Computed values

When Y6C3SeS2 (space group #12) is calculated with rev-vdW-DF2 (remark: doubtful: it includes the strain energy of another functional's geometry), the ΔE_mix vs. R-3m Y2CS and R-3m Y2CSe is 5.277 meV atom⁻¹.